With r²SCAN, we obtain for MgNiZnSi (P6₃mc, #186) an energy of formation of -0.3 eV/atom.
With r²SCAN+rVV10, we obtain for RbBi2Br7 (P-1) a calculated band gap of 3.2 eV.
Calculations on Tc₆RuRh (Amm2, #38) with r²SCAN yield a net moment of 0.0 μB/atom.
Calculations on Li2BaGeS4 (I-42m) with time-dependent r²SCAN yield a main peak of electron energy loss by TDDFT of 19.9 eV.
With r²SCAN, we obtain for Ta3Co2Ru4B6 (P1) a net moment of 0.0 μB/atom.
Calculations on Bi2(CO3)2(SO4) (P-421m) with a learned potential yield a height above the crystal of the lowest other structure that a search finds, as a learned potential, and not DFT, relaxes both of -6 meV per atom.
With r²SCAN+D4, at 0 K, by one route, we obtain for VO₂(OH) (Cc, #9) a spontaneous polarisation of 116.2 μC/cm².
Calculations on Rb₃KI₄ (Pm-3m, #221) with r²SCAN+rVV10 yield a change of the mean refractive index with pressure of 34.64 10⁻³ per GPa, a largest stress-optic coefficient of 18.7 per TPa, a largest acousto-optic figure of merit for longitudinal sound of 26.25 10⁻¹⁵ s³/kg and a largest Brillouin figure n⁷p²/ρv of 219.8 10⁻⁹ m² s/kg.
Calculations on Re3Ru (Imm2) with PBEsol yield a phonon-limited resistivity at 300 K of 14 μΩ cm.
With r²SCAN, we obtain for RbBF₄ (R3m, #160) an energy of formation of -3.2 eV/atom. Experimentally, RbBF4 (Pnma) has a formation enthalpy of -1880 kJ/mol, or -3.247 eV/atom.
With r²SCAN, we obtain for MgRhSi (Pnma) a mean absorption of a small sphere in water from 700 to 1350 nm of 5.8 μm² per μm³ and a mean absorption of a small sphere in water from 400 to 700 nm of 19.0 μm² per μm³.
With r²SCAN, we obtain for Ni11P4 (P1) an energy of formation of -0.4 eV/atom.
Calculations on ThCoBN (P4/nmm, #129) with r²SCAN yield a resistivity at 300 K of a square wire 8 nm wide in r2SCAN of 23.3 μΩ cm.
With r²SCAN, we obtain for CaInAlS₄ (I-4, #82) a hydrostatic piezoelectric coefficient of 0.0 pC/N, a largest piezoelectric shear coefficient of 157.0 pC/N and a largest coupling of a shear thickness vibration of 35.0 %.
Calculations on CuBe2BS4 (I-4) with HSE06 yield a volume of 14 Å³/atom.
Calculations on BaTa2V2O11 (Cm) with r²SCAN yield a volume of 16 Å³/atom.
With r²SCAN+rVV10, we obtain for La₄Ac (R-3m, #166) a calculated band gap of 0.0 eV.
With HSE06, we obtain for CsTlSe (P6₃mc, #186) a calculated least direct gap of 2.30 eV.
Calculations on Li7TlSe2 (I4/mmm) with r²SCAN+rVV10, for the best-conducting or the mean polarisation yield an energy of the lowest plasmon for the best-conducting or the mean polarisation of 1.76 eV.
With Boltzmann equation in PET-MAD (on a structure that the potential relaxed and DFT didn't), we obtain for LaOSe (Cmce, #64) (temperature: 300) a free path beyond which half of the heat is carried at 300 K by the Boltzmann equation in a learned potential of 15.5 nm.
Calculations on KCaI₃ (Pnma, #62) with r²SCAN+rVV10 yield a mean electron mass of 0.80 m_e.
Calculations on La2ThBe3Si3 (P63/mcm) with PBEsol yield an energy of formation of -0.6 eV/atom.
With HSE06, we obtain for CoPS (Pmn2₁, #31) a calculated least direct gap of 2.50 eV.
With r²SCAN, we obtain for hexagonal Mg₃BN₃ an energy of formation of -1.0 eV/atom.
With HSE06, we obtain for Sr₃SnS₄ (R3m, #160) a calculated least direct gap of 1.65 eV and a calculated band gap with spin-orbit coupling of 1.47 eV.
Calculations on NiTe (F-43m) with r²SCAN+rVV10 yield an energy of formation of 0.0 eV/atom. In experiments on NiTe (NiAs type, P63/mmc), the formation enthalpy is -37.6 kJ/mol (298 K).
With rev-vdW-DF2, we obtain for PbSnI₄ (Pmc2₁, #26) a volume of 42 Å³/atom.
With r²SCAN, we obtain for Na₃O(NO₂) (Amm2, #38) a net moment of 0.0 μB/atom.
Calculations on Ba₈Ti₃SiS₁₆ (Cm, #8) with r²SCAN with independent particles and HSE06's gap, at 589 nm yield a birefringence at 589 nm, if that lies below the direct gap of 0.012 and a refractive index at 589 nm, if that lies below the direct gap of 2.33.
Calculations on RbZn₄As₃ (P4/mmm, #123) with r²SCAN yield a density of 5.28 g/cm³.
With r²SCAN, we obtain for SrTl₃ (Pm-3m, #221) an energy of formation of -0.3 eV/atom.
With r²SCAN, we obtain for Ba₃Ir₄ (Immm, #71) a volume of 29 Å³/atom.